tetragonal Y4Bi2N (I4/mmm) / r2SCAN+rVV10 / N quadrupolar coupling magnitude: 1.87 MHz / position of the highest-frequency peak in the nitrogen NQR spectrum: 1.40 MHz
tetragonal LaScRuGe2 (I-4m2) / DFT-r2SCAN / Sc quadrupolar coupling magnitude: 7.35 MHz / position of the highest-frequency peak in the scandium NQR spectrum: 1.57 MHz / electric field gradient Vzz at Ru: 0.06 ×10²¹ V/m² / η of the EFG at Ru: 0.00 / Ru quadrupolar coupling magnitude: 0.658 MHz / position of the highest-frequency peak in the ruthenium NQR spectrum: 0.197 MHz
orthorhombic Ca3Cu2Zn2Si4 (Immm) / DFT-r2SCAN / Zn quadrupolar coupling magnitude: 7.44 MHz / position of the highest-frequency peak in the zinc NQR spectrum: 2.22 MHz
triclinic Cs2Mg(H2P2O7)2·2H2O (P-1) / DFT-r2SCAN / Mg quadrupolar coupling magnitude: 2.97 MHz / position of the highest-frequency peak in the magnesium NQR spectrum: 0.886 MHz
hexagonal Zr3IrAu2Al3 (P-62m) / DFT-r2SCAN / Al quadrupolar coupling magnitude: 4.70 MHz / position of the highest-frequency peak in the aluminum NQR spectrum: 1.40 MHz
rhombohedral Ba2Pd6InSb (R-3m) / DFT-r2SCAN / Pd quadrupolar coupling magnitude: 154 MHz / position of the highest-frequency peak in the palladium NQR spectrum: 41.4 MHz / electric field gradient Vzz at In: -28.9 ×10²¹ V/m² / η of the EFG at In: 0.00 / In quadrupolar coupling magnitude: 539 MHz / position of the highest-frequency peak in the indium NQR spectrum: 89.8 MHz
orthorhombic RbBi(SCN)4 (P21212) / DFT-r2SCAN / Bi quadrupolar coupling magnitude: 261 MHz / position of the highest-frequency peak in the bismuth NQR spectrum: 42.7 MHz
hexagonal Ni3GaB (P63/mmc) / DFT-r2SCAN / Ga quadrupolar coupling magnitude: 45.3 MHz / position of the highest-frequency peak in the gallium NQR spectrum: 22.7 MHz / electric field gradient Vzz at B: 0.79 ×10²¹ V/m² / η of the EFG at B: 0.00 / B quadrupolar coupling magnitude: 0.777 MHz / position of the highest-frequency peak in the boron NQR spectrum: 0.388 MHz
monoclinic EuGd2BeO5 (P21/c) / DFT-r2SCAN / Be quadrupolar coupling magnitude: 0.261 MHz / position of the highest-frequency peak in the beryllium NQR spectrum: 0.147 MHz
triclinic C22H28MnN6O10S2 (P-1) / r2SCAN+rVV10 / S quadrupolar coupling magnitude: 36.6 MHz / position of the highest-frequency peak in the sulfur NQR spectrum: 20.5 MHz
tetragonal La2Au4GeSi3 (P-4m2) / DFT-r2SCAN / Ge quadrupolar coupling magnitude: 44.2 MHz / position of the highest-frequency peak in the germanium NQR spectrum: 7.37 MHz
tetragonal HfTiGa2 (P4/mmm) / DFT-r2SCAN / Ti quadrupolar coupling magnitude: 18.8 MHz / position of the highest-frequency peak in the titanium NQR spectrum: 4.02 MHz / electric field gradient Vzz at Ga: -9.18 ×10²¹ V/m² / η of the EFG at Ga: 0.26 / Ga quadrupolar coupling magnitude: 37.9 MHz / position of the highest-frequency peak in the gallium NQR spectrum: 19.2 MHz
tetragonal ZrCu2Ge2 (I4/mmm) / DFT-r2SCAN / Cu quadrupolar coupling magnitude: 2.14 MHz / position of the highest-frequency peak in the copper NQR spectrum: 1.07 MHz / electric field gradient Vzz at Ge: 5.89 ×10²¹ V/m² / η of the EFG at Ge: 0.00 / Ge quadrupolar coupling magnitude: 27.9 MHz / position of the highest-frequency peak in the germanium NQR spectrum: 4.65 MHz
hexagonal Ti4RhC2S (P-6m2) / DFT-r2SCAN / S quadrupolar coupling magnitude: 4.87 MHz / position of the highest-frequency peak in the sulfur NQR spectrum: 2.43 MHz
rhombohedral CaLa2Pd9 (R-3m) / DFT-r2SCAN / La quadrupolar coupling magnitude: 11.4 MHz / position of the highest-frequency peak in the lanthanum NQR spectrum: 2.44 MHz
Cr2CoIr8 (C2/m) / DFT-r2SCAN / Co quadrupolar coupling magnitude: 42.1 MHz / position of the highest-frequency peak in the cobalt NQR spectrum: 8.87 MHz
orthorhombic BaLaMg6 (Amm2) / DFT-r2SCAN / La quadrupolar coupling magnitude: 22.4 MHz / position of the highest-frequency peak in the lanthanum NQR spectrum: 4.71 MHz
La3CoGa (C2/m) / DFT-r2SCAN / Ga quadrupolar coupling magnitude: 16.1 MHz / position of the highest-frequency peak in the gallium NQR spectrum: 8.60 MHz
tetragonal VPd9Al2 (P4/mmm) / DFT-r2SCAN / Al quadrupolar coupling magnitude: 0.168 MHz / position of the highest-frequency peak in the aluminum NQR spectrum: 0.050 MHz
BaGeWO6 (P-31c) / DFT-r2SCAN / Ge quadrupolar coupling magnitude: 6.59 MHz / position of the highest-frequency peak in the germanium NQR spectrum: 1.10 MHz / electric field gradient Vzz at W: 3.04 ×10²¹ V/m² / η of the EFG at W: 0.00 / electric field gradient Vzz at O: 4.30 ×10²¹ V/m² / η of the EFG at O: 0.36
trigonal Rb3Cu2VCl9 (P-3m1) / r2SCAN+U+rVV10 / V quadrupolar coupling magnitude: 9.16 MHz / position of the highest-frequency peak in the vanadium NQR spectrum: 1.96 MHz
triclinic C20H22AuF6N2O6Sb (P-1) / r2SCAN+rVV10 / Sb quadrupolar coupling magnitude: 13.4 MHz / position of the highest-frequency peak in the antimony NQR spectrum: 3.58 MHz
rhombohedral RbLuS2 (R-3m) / r2SCAN+rVV10 / Lu quadrupolar coupling magnitude: 350 MHz / position of the highest-frequency peak in the lutetium NQR spectrum: 75.1 MHz / electric field gradient Vzz at S: -0.33 ×10²¹ V/m² / η of the EFG at S: 0.00 / S quadrupolar coupling magnitude: 0.562 MHz / position of the highest-frequency peak in the sulfur NQR spectrum: 0.281 MHz
monoclinic Na2Cr2SiSe6 (C2/m) / DFT-r2SCAN / Cr quadrupolar coupling magnitude: 2.27 MHz / position of the highest-frequency peak in the chromium NQR spectrum: 1.17 MHz / electric field gradient Vzz at Si: -1.08 ×10²¹ V/m² / η of the EFG at Si: 0.07